Simulation summary

With DFT-LDA, we obtain for Ta substituting for Mo (next to 3 S and 3 Se) in WMo2S3Se3 (P3m1) (1 in 8) a theoretical gap between filled and empty levels of 0.000 eV.